Simulation summary

1. Ru(0001) with 1 ML of H in fcc sites, O atom (in H2O2; bonded to H and O; donating an H bond to O) of reacted O3 (split into H2O2 (with H2 from the slab, on Ru) and O (on Ru)), coverage 0.99 per nm²: RPBE ΔSCF on r2SCAN+rVV10 geometries (remark: not checked against measurements; other products may be lower) core-level O 1s binding-energy shift (relative to O bonded to 2 O in gaseous O3, after adding the adsorbate-free surface's work function) -10.51 eV
2. conversion of adsorbed Al(CH$_{3}$)$_{3}$ and adsorbed TaBr$_{5}$ into adsorbed Al(CH$_{3}$)$_{3}$Br and adsorbed TaBr$_{4}$ on Al-terminated Al$_{3}$Ta(110): rev-vdW-DF2 (remark: this method puts whole depositions too far uphill) reaction energy E$_{rxn}$, non-interacting separate adsorbates -0.75 eV
3. gaseous SiMeI2, name: diiodo(methyl)silicon: binary-encounter-Bethe (BEB) theory on Hartree-Fock orbitals with an ωB97M-V threshold (remark: not checked against measurements) total electron ionization cross section at 8 eV 0.0359 Å², total electron ionization cross section at 10 eV 0.403 Å², total electron ionization cross section at 12 eV 1.81 Å², total electron ionization cross section at 15 eV 4.69 Å², total electron ionization cross section at 20 eV 8.82 Å², total electron ionization cross section at 30 eV 13.6 Å²
4. perovskite-phase LaAlO$_{3}$, (111) film at +2% biaxial strain, space group R-3c: r2SCAN+rVV10 (remark: not checked against measurements) energy of the strained cell relative to the stress-free cell 55.3 meV per formula unit, mean in-plane stress (positive for tension) 8.3 GPa
5. Si-O scission intermediate (SiO$_{2}$ model cluster: Si(OH)$_{3}$-OSiH$_{3}$, etchant: F⁻, solvent: water), 2 further explicit waters, etchant at 1 mol/L, associative path; at this point: adduct: B3LYP-D4/C-PCM Si–O(leaving group) distance 1.745 Å, d(Si–F) of the new bond 1.766 Å, angle between the newly bound group and the leaving group at the reaction center 179 °
6. 2H-AlN, hydrogen–lithium defect pair (H$_\text{i}$–Li$_\text{Al}$), in its lowest form at each charge: HSE06 hybrid DFT (remark: not checked against measurements) change in defect formation energy at -1.5% volumetric strain under hydrostatic deformation, charge state -1, Fermi level at the VBM 102 meV, change in defect formation energy at +1.5% volumetric strain under hydrostatic deformation, charge state -1, Fermi level at the VBM -109 meV, change in defect formation energy at -2% biaxial strain in the (001) plane for charge state -1, with the Fermi level at the VBM 356 meV, change in defect formation energy at +2% biaxial strain in the (001) plane for charge state -1, with the Fermi level at the VBM -409 meV, formation enthalpy change of the defect in charge state -1 with uniaxial loading along [100] to -1% strain, preferred orientation, Fermi energy at the valence-band edge 69 meV, formation enthalpy change of the defect in charge state -1 with uniaxial loading along [100] to +1% strain, preferred orientation, Fermi energy at the valence-band edge -74 meV
7. monoclinic (P21/c) Hf0.5Zr0.5O2 with Ba on 3.12% of the cation sites and compensating vacancies on 1.56% of the O sites, clamped to the polar phase's (111) plane at +3% biaxial strain, in its own lowest orientation, one quasi-random Zr16Hf15BaO63 cell: r2SCAN+rVV10 Z*(Ba), mean 2.88 e, Z*(Hf), mean 5.19 e, Z*(Zr), mean 5.25 e, Z*(O), mean -2.61 e
8. adsorbate-free Mo (110) facet, N atom (in C2H6N; bonded to 2 C, and to 2 Mo of the surface) of the adsorbed product of the step Hf(NMe2)4 → Hf(NMe2)3* + NMe2*, coverage 0.89 per nm²: RPBE ΔSCF on r2SCAN+rVV10 geometries (remark: its lab check passed, but had no case like this; the product may have lower forms) nitrogen 1s electron binding energy below the Fermi level after calibration against a single experimental peak 398.52 eV
9. anatase (TiO$_{2}$), nitrogen–magnesium defect pair (NO–MgTi), in its lowest form at each charge: DD-r2SCAN (remark: the pair may not be bound; not checked against measurements) algebraically smallest eigenvalue of P$_{ij}$, the elastic dipole tensor, in the -3 charge state with E$_{F}$ at the valence-band edge (positive if the crystal expands) 3.3 eV, middle eigenvalue of the elastic dipole tensor, charge state -3, E$_{F}$ at the valence band maximum (positive for lattice expansion) 14.7 eV, elastic dipole tensor, max. principal value (q = -3, E$_{F}$ at VBM, > 0 for expansion) 18.0 eV
10. fluorinated α-Al2O3(0001), with 15.3 F per nm², reaction Al(CH3)3* → Al vacancy + Al(CH3)3(g) at a top Al atom (originally bonded to 3 O and 3 F), 1.37 nm² cell: RPBE//r2SCAN+rVV10 (remark: not checked against measurements) energy required for desorption of the etch product -0.53 eV
11. six-coordinated surface site of GaF$_{3}$(01$\bar{1}$2), reaction GaCl* + 2 F* → Ga vacancy + GaF2Cl(g) at a top Ga atom (originally bonded to 6 F), 2.01 nm² cell: HSE06-D3(BJ)//r2SCAN+rVV10 (remark: not checked against measurements) energy required for desorption of the etch product 3.95 eV
12. the reaction Ir(acac)* + H* → Ir* + Hacac* on Ir(111), Hacac: acetylacetone (enol), acac: acetylacetonate: optB88-vdW//rev-vdW-DF2 (remark: the same calculation in rev-vdW-DF2 missed its lab check; only an estimate, as no saddle converged) reaction barrier referenced to the separately adsorbed reactants 1.55 eV